Simulation summary

AlInN4SnZn in Pc, no. 7 by G0W0 from r²SCAN (with r²SCAN's spin-orbit coupling added) -> calculated least direct gap by G0W0 with spin-orbit coupling 2.25 eV, calculated excess of the least direct gap over the band gap by G0W0 with spin-orbit coupling 0.00 eV
N6WZr3(3 3 2) surface in Ia-3, no. 206 by r2SCAN -> surface energy 1.33 J/m²
AlLiN in P-3m1, no. 164 by HSE06 -> calculated least direct gap 1.79 eV
K2O12Sn2W3 in I213, no. 199 by r2SCAN -> magnetic moment 0.00 μB per atom
Ca3Ga3Ge2O14Ta in P321, no. 150 by HSE06 -> magnetic moment 0.00 μB per atom
CuFeS2 in I-42d, neutral Cu vacancy by r2SCAN -> change of the net moment by a vacancy 0.00 μB
ZnAl2O4 spinel in Fd-3m by DD-r²SCANH with spin-orbit coupling -> calculated band gap 7.75 eV
Hf3Bi2N2 in R-3m, (0001) surface by r2SCAN -> surface energy 0.06 J/m²